First-principles data

We ran EV93 on Hf4ZrS5Se5 [P3m1] and found that its electron band mass is 0.70 m_e.
We ran optB88-vdW on Pb4MgS2Se3 [R-3m] and found that its electron band mass is 0.24 m_e.
When MnYCsCl₆ [P3̄1m] is calculated with BLYP (remark: doubtful), the electron band mass is 4.24 m_e.
We ran HSE06+D3 on WS₂ (tungsten(IV) sulfide) [P6̄m2] (+1.5% biaxial strain parallel to (0001)) and found that its electron band mass is 0.38 m_e.